Computed values

r²SCAN run on Sr₃In₉Al₂ (Immm) finished: ω_p = 4.66 eV, rms band velocity at the Fermi level = 7.67 ×10⁵ m/s, resistivity–mean free path product (ρλ) = 18.8 ×10⁻¹⁶ Ω m², minimum plasma energy ħω_p = 4.41 eV, maximum plasma frequency = 4.95 eV, product of resistivity and electron mean free path along the most favourable axis = 16.0 ×10⁻¹⁶ Ω m²
r²SCAN+rVV10 run on AgSnTe₂ (R3̄m) finished: ω_p = 4.73 eV, rms band velocity at the Fermi level = 10.4 ×10⁵ m/s, resistivity–mean free path product (ρλ) = 23.0 ×10⁻¹⁶ Ω m², minimum plasma energy ħω_p = 4.57 eV, maximum plasma frequency = 4.81 eV, product of resistivity and electron mean free path along the most favourable axis = 22.2 ×10⁻¹⁶ Ω m²